Task: estimate the HISS result for a NH-decorated O vacancy near the interface of monoclinic HfO2(001) on an amorphous SiO2 layer (within monoclinic HfO2, 0.7 Å away from interface no. 1) (remark: one site in one model; the same calculation in HSE06 missed its lab check).
Answer: Et − EV (+2/0, m-HfO2) 2.71 eV